Calculated properties

compound & space group & system & theory & remark & result \\
\hline
clean W(110) & - & surface W atom (bonded to 10 W, and to F of the adsorbate; 0.1 Å above the adsorbate-free surface's top heavy atom; one of 3 alike) beside intact adsorbed HfF4, adsorbed at an areal density of 0.88/nm² & PBEsol ΔSCF on r²SCAN+rVV10 geometries & its lab check passed, but had no case like this & W 4f7/2 core-level binding energy relative to E_F (calibrated against one experimental peak) 31.51 eV; W 4f7/2 BE shift from the substrate signal 0.12 eV \\
PbTiO3 perovskite & - & (001) film at 0% biaxial strain, space group Amm2 & HSE06 on r²SCAN+rVV10 geometries & not checked against measurements & calculated band gap 3.12 eV \\
Si & Fd-3m & Na in an interstitial site at the coherent twin boundary with (111) twin plane, charge state +1, relative to its most stable bulk site & HSE06 on r²SCAN geometries (VASP) & not checked against measurements & site energy ΔE for 6-fold Si coordination, 0.0 Å from the central plane of the planar defect -0.702 eV \\
amorphous In-Zn oxide (In:Zn = 1:3) & - & O atom (bonded to 1 In and 3 Zn; 3.89 Å from the defect) at an O vacancy holding one H (charge -1; as H on metal; the missing O was bonded to 1 In and 3 Zn; nearest metals Zn at 1.5 Å, Zn at 1.8 Å, In at 2.0 Å, Zn at 2.5 Å and Zn at 3.1 Å) & LAK on r²SCAN geometries & such values missed their lab check; a learned potential made the glass; it may ionize in a larger cell; metals trap two of the electrons, and in HSE06 such forms are almost never as stable as charge +1 & ¹⁷O QCC (C_Q) 2.53 MHz \\
amorphous SiO2 with 4.1 OH per nm² & - & reaction OH* + HCOOH → O2CH* + H2O, 1.45 nm² cell & rev-vdW-DF2//r²SCAN+rVV10 & not checked against measurements; one patch of a glass that a learned potential made; other bonds change too; the slab has a lower form & reaction energy with the products still adsorbed, referenced to the separated reactants -0.40 eV; overall reaction energy, separated reactants to separated products 0.12 eV; energy cost of desorbing the volatile by-product 0.52 eV \\
beta-Ga2O3 & - & C_O-Be_Ga associate, charge +3, at a 6-fold site of Ga and a 4-fold site of O, C1 but nearly Cs symmetry, local vibrational mode: the 2nd highest of 3 & r²SCAN & its lab check passed, but had no case like this & wave number within the harmonic approximation 1266 1/cm; harmonic LVM frequency (defect carbon as ¹³C instead of ¹²C) 1240 1/cm \\
a-Si2N2O & - & one H2O molecule, at the bottleneck of one simulation cell, within a ring of 7 Si, 5 N and 2 O, centered 1.79 Å from the nearest atom of the unperturbed glass, shortest contact H···O 1.42 Å & transition-state theory on r²SCAN+rVV10 & not checked against measurements; a learned potential made the glass; for the intact gas, which may also react with the glass; uncertain by an order of magnitude or more; a real film may be far more permeable & log10 of that cell's dilute-gas permeability in mol/(m s Pa) at 200 °C -46.1; log10 of that cell's dilute-gas permeability in mol/(m s Pa) at 400 °C -37.3; log10 of that cell's dilute-gas permeability in mol/(m s Pa) at 900 °C -28.3 \\
dissociation of adsorbed CH3NH2 into adsorbed CH2NH2 and H on Si/Ti-terminated C54 TiSi2(131) (a < b < c setting) & - & - & RPBE//rev-vdW-DF2 & not checked against measurements & reaction energy with each species adsorbed separately 0.62 eV \\
CH2C(CH)N/CoSi2(111) (Si-terminated) & - & - & rev-vdW-DF2 & - & d(C–N) in the adsorbate 1.33 Å \\
solid Ni(C13H14) (C13H14 has SMILES c1c[cH-]c(CCCc2ccc[cH-]2)c1) & - & molecular crystal, space group P21/c, 4 formula units per primitive cell & r²SCAN-D4//rev-vdW-DF2 & the same calculation in rev-vdW-DF2 missed its lab check on differences between like compounds & energy of sublimation in the static-lattice approximation 89.7 kJ/mol; sublimation enthalpy at 298 K from the static energy with a −2RT correction 84.7 kJ/mol; D4 dispersion contribution to the static sublimation energy 55.7 kJ/mol \\
disordered RuO2 on Ru(0001) with an OH density of 3.8 nm⁻² (ruthenium native-oxide model) & - & reaction O-H* + HfCl4 → O-HfCl3* + HCl at a full inhibitor layer of acetylacetone (enol) (bound by Hacac + OH* → C5H7O2* + H2O; 2.5 per nm²), 1.57 nm² surface unit cell & r²SCAN+rVV10 & not checked against measurements; one patch of a glass that a learned potential made & overall reaction energy, separated reactants to separated products -1.54 eV \\
wurtzite AlN with Dy on 16.7% of the cation sites & - & stress-free, one quasi-random Al40Dy8N48 cell & LDA & the same calculation in r2SCAN+rVV10 missed its lab check & ε_∞,⊥ 5.12; optical dielectric constant along the c-axis 5.27 \\
clean Rh(111) & - & C atom (in C2H6N; bonded to 3 H and N; one of 2 alike) of the adsorbed product of the step Hf(NMe2)4 → Hf(NMe2)3* + NMe2*, adsorbed at an areal density of 1.01/nm² & PBEsol ΔSCF on r²SCAN+rVV10 geometries & not checked against measurements; the product may have lower forms & vacuum-referenced C 1s binding-energy shift (work function of the adsorbate-free surface added) vs. C bonded to 3 H and N in gas-phase tetrakis(dimethylamino)hafnium -0.57 eV \\
gaseous Htriaz⁻ & - & doublet, anion of: 1,3-diisopropyltriazene & ωB97X-D3(BJ) & more diffuse functions might bind the anion more; the ion is at best metastable & q_Hirshfeld(NH group) -0.12 e; lowest Hirshfeld spin population among the CH3 groups 0.01; highest Hirshfeld spin population on one CH3 group 0.03; lowest Hirshfeld spin population among the CH groups 0.02; highest Hirshfeld spin population on one CH group 0.05; lowest Hirshfeld spin population on one N atom that bears no H 0.37 \\
FSG (SiOF) with 7 at.% F (modeled as Si36F8O68) & - & reaction Si-F + H2O → Si-OH + HF of one molecule with one Si-F bond, at one 1.58 Å bond picked as typical, with the attacked Si bonded to F at 1.58, O at 1.60, O at 1.62 and O at 1.62 Å, and the leaving F to 1 Si, in the product & r²SCAN+rVV10 & the glass is a bond-switching model & Bader charge on Si at the site of attack 3.27 e; Bader charge q of the O from the incoming molecule -1.46 e \\
tin interstitial in hydrogenated silicon nitride glass (SiN:H), 20 at.% hydrogen & - & E_F halfway between the valence and conduction band edges & r²SCAN & not checked against measurements; the glass is a bond-switching model; no lower charge was tried; the guest binds to a flaw of the glass in some cells & charge state with the lowest formation energy 0.00 e \\
amorphous In-Ga-Zn oxide (In:Ga:Zn = 3:1:2) & - & 36 In atoms, defect-free, quenched sample 3 & HSE06 on r²SCAN geometries & such values missed their lab check, which had only other elements; a learned potential made the glass & all-site mean magnitude of C_Q (e²qQ/h) for ¹¹⁵In 207 MHz; site-averaged magnitude of the ¹¹⁵In NMR quadrupolar coupling C_Q (17 sites with 5 O in the first coordination shell) 221 MHz; site-averaged magnitude of the ¹¹⁵In NMR quadrupolar coupling C_Q (18 sites with 6 O in the first coordination shell) 199 MHz \\
In-Zn-O in the amorphous phase (In:Zn at. ratio 1:2) & - & Zn atom (bonded to 4 O at 1.89 to 2.11 Å), quenched sample no. 2, free of defects & LAK on r²SCAN geometries & such values missed their lab check; a learned potential made the glass & electric quadrupole interaction constant C_Q(⁶⁷Zn) 28.9 MHz \\
W native oxide, modeled as a-WO3 with 4.1 OH/nm² & - & MoCl5 adsorbed, 1.46 nm² surface unit cell & r²SCAN+rVV10 & one patch of a glass that a learned potential made & Δμ_z of the cell on adsorption, with z along the outward normal and positive meaning positive end outward -0.13 e Å; ZPE correction to E_ads 0.03 eV; ΔS_ads (harmonic, 250 °C, 1 bar) -196 J/(mol K) \\
zincblende InP & - & F_P & HSE & - & r_min(F–In), charge state q = +2 2.27 Å; F dopant offset from the lattice site at q = +2 0.63 Å; r_min(F–In), charge state q = 0 2.23 Å; F dopant offset from the lattice site at q = 0 1.08 Å \\
isolated neutral C–Ru atom pair & - & lowest potential curve found, separated-atom asymptote set to zero & scalar-relativistic MP2 & not checked against measurements; far from CCSD(T), as second order isn't enough & E_int at R = 1.3 Å -3.768 eV; E_int at R = 1.4 Å -6.523 eV \\
reaction H2* → 2 H* on Si-terminated tetragonal MoSi2(112) precovered with 14.5 O per nm² & - & 1.24 nm² surface supercell & harmonic transition-state theory on optB88-vdW//rev-vdW-DF2 & the same calculation in rev-vdW-DF2 missed its lab check on clean surfaces' barriers; the layer has a lower arrangement that the search missed; the surface itself rearranges; may include a further rebuilding of the surface & common logarithm of the reaction probability per surface collision from the gas phase at 300 °C, layer blocking not included -9.9 \\
gas-phase dissociation SnMe2(OMe) → SnMe2 + OCH3 & - & - & B2GP-PLYP-D3(BJ)//ωB97X-D3(BJ) & not checked against measurements & bond strength (BDE, 0 K) 2.24 eV \\
PtAl2 & Fm-3m & slip by [100] on (001), between atomic planes 1.48 Å apart & PBEsol on r²SCAN geometries & not checked against measurements & γ_us (normal relaxation only) 1262 mJ/m² \\
P42/mnm phase of SnO2 containing 1.7×10²¹ tungsten atoms per cm³ in place of 6.25% of its tin atoms & - & periodically repeated neutral dopants, lattice constants fixed at the undoped r2SCAN values, no SOC & TASK on r²SCAN geometries & not checked against measurements; dopant states pin the Fermi level, so the carrier count is an estimate & CBM weight on W 2.0 %; E_c(minority spin) − E_c(majority spin) 0.039 eV \\
amorphous HfF4 & - & reaction Hf(NH3)* + NH3(g) → Hf(NH3)2* at a top Hf atom (originally bonded to 6 F), surface unit cell of 1.39 nm² & RPBE//r²SCAN+rVV10 & not checked against measurements; one site of one small amorphous model & reaction energy for uptake of the ligand -0.41 eV \\
gas-phase reaction SnCl3(acac) → SnCl2(acac) + Cl & - & acac: acetylacetonato & ωB97M-V//PBE0-D3(BJ) & - & bond dissociation enthalpy (BDE) at 298 K 345.1 kJ/mol; Δ_rG (298 K, 1 bar) 303 kJ/mol; Δ_rG (500 K, 1 bar) 274 kJ/mol; Δ_rG (700 K, 1 bar) 245 kJ/mol \\
the gas-phase reaction SiH2 → SiH + H & - & - & a collision-limit estimate on r²SCAN-D4//PBE0-D3(BJ) & not checked against measurements & log₁₀ of the upper-bound high-pressure-limit rate coefficient in s⁻¹ at 200 °C -18.1; log₁₀ of the upper-bound high-pressure-limit rate coefficient in s⁻¹ at 300 °C -12.1; log₁₀ of the upper-bound high-pressure-limit rate coefficient in s⁻¹ at 400 °C -7.9 \\
CaPdPb & Pnma & r2SCAN structure, axes b < a < c & LAK + Boltzmann transport with a constant mean free path & not checked against measurements & orbital contribution to the transverse MR ratio (3-axis avg., B·λ = 100 T·nm) 2.3 %; orbital contribution to the transverse MR ratio (3-axis avg., B·λ = 1000 T·nm) 45 %; longitudinal orbital MR (three-axis average, field × mean free path = 100 T nm) 0.73 %; longitudinal orbital MR (three-axis average, field × mean free path = 1000 T nm) 14 % \\
gaseous WCl4Br & - & name: bromotetrachlorotungsten & ωB97X-D3(BJ) & - & length of the shortest bond between central W and ligand Cl 2.227 Å; longest W–Cl distance from the central atom to a ligand 2.298 Å; W–Br distance 2.376 Å; minimum Br-W-Cl angle 89 deg; widest Br–W–Cl angle 117 deg; narrowest Cl–W–Cl angle 90 deg \\
ZrN & Fm-3m & Al_Zr, chemical-potential range limited by precipitation of the pure elements or by vacancies forming spontaneously, without other compounds as competing phases & RPBE on r²SCAN geometries & not checked against measurements & defect formation energy of dissolved Al, Zr-rich chemical potentials, bulk Al reference 1.87 eV; defect formation energy of dissolved Al, N-rich chemical potentials, bulk Al reference -0.10 eV \\
Sr-Zr co-doped wurtzite GaN with 12.5% Sr and 12.5% Zr on the cation sites & - & zero stress, single Ga36Sr6Zr6N48 SQS, monodomain state & LDA & not checked against measurements & piezoelectric stress coefficient e33 1.06 C/m2; piezoelectric stress coefficient e31 -0.51 C/m2; piezoelectric stress coefficient e15 -0.33 C/m2; e31,f -0.96 C/m2 \\